Compound & Case & Functional & Remark & Result \\
\hline
bare W(110) slab & reaction Mo(NtBu)2(NMe2)2 → Mo(NtBu)(NMe2)2* + NtBu* (Mo(NtBu)2(NMe2)2 = bis(tert-butylimido)bis(dimethylamido)molybdenum) at a full inhibitor layer of aniline (bound by aniline → C6H6N* + ½ H2; 2.7 per nm²), less one molecule per cell,, 1.48 nm² cell & rev-vdW-DF2//r2SCAN+rVV10 & not checked against measurements & reaction energy (from the separated reactants to the adsorbed products) -1.33 eV \\
clean TiN(100) & reaction [C2H5S2]* + MoCl5 → Cl* + [C2H5S2]MoCl4* at a full inhibitor layer of 1,2-ethanedithiol (bound by ethanedithiol → C2H5S2* + ½ H2; 3.4 per nm²), less one molecule per cell,, 1.78 nm² cell, gas at 10 Pa & transition-state theory on optB88-vdW//r2SCAN+rVV10 & not checked against measurements; from a constrained structure, not a true saddle; no saddle was found; the reference layer relaxed to a lower form; with estimated vibrations & log10 of the forward rate per site in s⁻¹, ignoring the reverse reaction (400 °C) 4.1 \\
bare Cu(100) slab & reaction Ru(EtCp)2 → C14H17Ru* + H* (by C-H scission; Ru(EtCp)2 = bis(ethylcyclopentadienyl)ruthenium) at a full inhibitor layer of aniline (bound by aniline → C6H6N* + ½ H2; 3.9 per nm²), 1.01 nm² cell, gas at 10 Pa & transition-state theory on optB88-vdW//r2SCAN+rVV10 & not checked against measurements; assumes that the H is carried off; crowded by its periodic images; with estimated vibrations & log10 of the net rate per site in s⁻¹, ignoring competing reactions (150 °C) -21.5; log10 of the net rate per site in s⁻¹, ignoring competing reactions (250 °C) -17.6; log10 of the net rate per site in s⁻¹, ignoring competing reactions (350 °C) -14.8 \\
a-Al2O3 with an OH site density of 7.2 sites/nm² & MoO2Cl2 adsorbed on a full inhibitor layer of pinacolborane (bound by HBpin + H* → BC6H12O2* + H2; 2.7 per nm²), 1.11 nm² cell, gas at 10 Pa & transition-state theory on HSE06-D3(BJ)//r2SCAN+rVV10 & not checked against measurements; one patch of a glass that a learned potential made; the slab has a lower form; with estimated vibrations & log10 of the equilibrium fractional coverage by the intact molecule, ignoring reactions (400 °C) -8.0 \\